At the HLE17 level, K3Na2AuO2Te (space group P-4m2) ((001) biaxial strain, ε = -1%) shows a calculated Eg^dir of 2.837 eV.
At the revPBE0 level, Ge3H12AlN (space group R3m) shows a calculated Eg^dir of 6.217 eV.
According to M06-HF, Sr2MoCdO6 (space group Fm-3m) (at the lattice parameters of Sr2UCdO6) has a calculated Eg^dir of 10.37 eV.
At the SOGGA level, ordered SrSe0.8Te0.2 (space group I4/m) shows a calculated Eg^dir of 2.183 eV.
At the BEEF-vdW level, C22H14N2 (space group P21/c) shows a calculated Eg^dir of 2.268 eV.
According to r²SCAN0, Pb3Sn2S2Te3 (space group R3m) has a calculated Eg^dir of 1.372 eV.
According to HSE06+D3, PbZnTe2 (space group R3m) (+2% biaxial strain in the (0001) plane, other dimensions held) has a calculated Eg^dir of 1.119 eV, an energy relative to the unstrained structure of 5.899 meV atom⁻¹ and an avg. in-plane stress (+ = tension) of 1.310 GPa.
At the HSE06+D3 level, C4Cl3CoO4Si (space group R3) (-0.75% uniaxial strain along [11-20]) shows a calculated Eg^dir of 5.435 eV, an energy relative to the unstrained structure of 0.038 meV atom⁻¹ and a longitudinal stress in uniaxial tension (+) or compression (−) of -0.024 GPa.
According to HSE06, La2TiN2Se2 (space group I4/mmm) has a calculated Eg^dir of 1.010 eV.
According to evGW0@r²SCAN, AgNCO (space group Pm) has a calculated Eg^dir of 3.458 eV and an optical transition energy (median) of 7.273 eV.
At the GFN1-xTB (tight binding) level, 4H-GeC (-4.5% axial strain in the [0001] direction) shows a calculated Eg^dir of 3.219 eV.
According to PBEsol, Al2Te3 (space group I41md) (at the lattice parameters of Ga2Te3) has a calculated Eg^dir of 1.812 eV. When unstrained Al2Te3 (wurtzite, P63mc) is measured, the optical gap is 2.2 eV (300 K).
According to PBEsol+D3, ordered In0.875Ga0.125Te0.375Se0.625 (space group P3m1) ((0001) biaxial strain, ε = +1.5%) (remark: doubtful: the gap is so narrow that the bands may be crossed or inverted) has a calculated Eg^dir of 0.149 eV.
According to HSE06+D3, C4H6N4O3S2 (space group P-1) has a calculated Eg^dir of 4.605 eV and a mh* (harmonic average over directions) of 7.030 m₀.
At the TASK level, AlTe2 (space group P-1) shows a calculated Eg^dir of 1.368 eV.
According to TASK, VNO5 (space group P4/nmm) has a calculated Eg^dir of 2.112 eV.